| crystal | case | method | remark | mixing enthalpy ΔH_mix with respect to BN and AlN in the same 2D structure [meV atom⁻¹] |
|---|---|---|---|---|
| AlB3N4 | sheet | revPBE | doubtful: the cell and its end members may not have kept one structure | 258.2 |
| Al3BN4 | 2D slab | MACE-MPA-0 (machine-learned potential) | doubtful: the cell and its end members may not have kept one structure | 146.6 |